We ran DFT (PBEsol) on the W-Ni compound WNi2 [C2/m] and found that its Debye temperature Θ_D from the average sound velocity is 398.2 K.